First-principles data

We ran DFT-HSE06 on Mg2BeO3 [No. 9] and found that its d_avg (O site to first-shell neighbours) is 1.691 angstrom.
We ran DFT-HSE06 on ordered BaCaSi0.5Ge0.5O4 [No. 6] and found that its d_avg (O site to first-shell neighbours) is 1.696 angstrom.
When InAlO3 [No. 12] is calculated with r2SCAN+D3(BJ), the d_avg (O site to first-shell neighbours) is 1.997 angstrom.
When In4O5Te [No. 12] is calculated with DFT-r2SCAN, the d_avg (O site to first-shell neighbours) is 2.393 angstrom.